DFT results

With vdW-DF3-opt1, we obtain for Hg substituting for Zn in Ni6Zn2N (P4/mmm) (1 in 8) a N(E) within ~0.4 eV of EF of 0.786 states/eV per atom.
Calculations on a sheet of HfS2 (R-3m) (3 layers) with PET-OMat-S+D3(BJ) (machine-learned potential) yield a cleaving energy of 0.4 J m-2.
Calculations on NbWPd2Si2 (No. 11) with r2SCAN+SOC yield a N(E) within ~0.4 eV of EF of 0.439 states/eV per atom.
Calculations on a bromine atom occupying a tungsten lattice site in WAlO4 (No. 65) (on 1 of 4 sublattice sites) with SCAN (remark: doubtful: the average over energy may be far from the value at the Fermi level itself, and can even change the other way) yield a N(E) within ~0.4 eV of EF of 0.222 states/eV per atom.
Calculations on a 2D form of MnSeF (No. 156) (N = 3 layers) with HSE06 hybrid DFT (remark: doubtful) yield a WF of 6.1 eV.
Calculations on a boron atom occupying a carbon lattice site (site 2 of 2) in Ta4AuC3 (No. 194) (doped with 16.7% boron) with DFT (PBEsol) yield a N(E) within ~0.4 eV of EF of 0.397 states/eV per atom.
Calculations on a neutral scandium vacancy in Sc2Fe3Ir (No. 166) (simulation box of 24 atoms) with r2SCAN meta-GGA yield a mean radial shift ⟨Δr⟩ of the defect's first neighbours (negative if inward) of -0.015 angstrom and a greatest distance moved by any host atom of 0.186 angstrom.
With r2SCAN+D3(BJ), we obtain for neutral boron at an interstitial site in Hf2WIrO8 (No. 65) (relative to the pure elements, supercell of 24 atoms) (remark: doubtful) an E_f of 1.0 eV.
Calculations on Ca2CdPAs (Cmc21) with DFT (PBEsol) yield a bulk elastic modulus of 51 GPa.
With DFT-LDA, we obtain for Sb substituting for Sn in Zr6IrSn2 (P-62m) (1 in 6) (remark: doubtful: it includes the strain energy of another functional's geometry) a substitution energy E_sub of -0.6 eV.
With WC, we obtain for a (11-20)-oriented surface of MgZn2N2 (No. 164) (slab thickness = 8.3 Å) an electron affinity (EA) of 4.4 eV.
Calculations on BaLaFeBiO6 (No. 8) with PBEsol+DMFT yield a largest long-lived d-shell local moment in the paramagnetic state of 4.383 μ_B and a highest instantaneous on-site magnetic moment of the d electrons of 4.459 μ_B.
With DFT-LDA, we obtain for a neutral magnesium vacancy (site 2 of 2) in MgZn2O3 (No. 38) (relative to the pure elements, supercell of 24 atoms) (remark: doubtful: it includes the strain energy of another functional's geometry) an E_f of 8.6 eV.
Calculations on Ba3SiO5 (P-43m) with DFT-LDA yield a calculated largest Eg near the Fermi energy of 2.802 eV and a calculated ε(lowest unoccupied) − ε(highest occupied) of 2.802 eV.
With r2SCAN meta-GGA, we obtain for Sr2CaPdAl3Ge2 (Amm2) a D_calc of 4.555 g/cm3, a mean distance to the closest neighbouring atom of 2.842 angstrom, a unit-cell edge length a of 4.516 angstrom, a length of lattice vector b of 12.40 angstrom, a unit-cell parameter c of 7.134 angstrom and a mean separation ⟨d⟩ between calcium and its 15 closest neighbors of 3.355 angstrom.
Calculations on a (010)-oriented surface of Rh5Cu (No. 12) (slab thickness = 3.8 Å) with HSE06 hybrid DFT yield a WF of 5.0 eV.
Calculations on an antimony atom occupying a sulfur lattice site (next to 3 Ta) in HfTaS2Te2 (No. 156) (on 1 of 8 sublattice sites) with rVV10 yield a N(E) within ~0.4 eV of EF of 0.450 states/eV per atom.
Calculations on a (101)-oriented surface of Nb2Pt (No. 140) (slab thickness = 8.0 Å) with DFT (PBEsol) yield a WF of 4.4 eV.
Calculations on WIr8 (No. 139) with PET-MAD-S 1.6 (machine-learned potential) yield a volume per atom of 14 Å³ per atom.
Calculations on VPt2Ni (No. 22) with HISS yield a calculated band-gap energy of 0.0 eV.
With r2SCAN meta-GGA, we obtain for YAgS2 (No. 113) a calculated largest Eg near the Fermi energy of 1.630 eV and a calculated ε(lowest unoccupied) − ε(highest occupied) of 1.630 eV.
Calculations on a neutral potassium-on-gold antisite in K3Au3As2 (No. 166) (simulation box of 32 atoms) with r2SCAN meta-GGA yield a calculated largest Eg near the Fermi energy of 0.469 eV and a calculated ε(lowest unoccupied) − ε(highest occupied) of 0.469 eV.
Calculations on a neutral Be vacancy in NaBe4As3 (P4/mmm) (64-atom cell, from the pure elements) with HSE06 hybrid DFT (remark: doubtful: it includes the strain energy of another functional's geometry) yield an E_f of 1.4 eV.
Calculations on a sheet of YInSe3 (R3m) (3 layers) with HISS (remark: doubtful) yield a WF of 4.3 eV.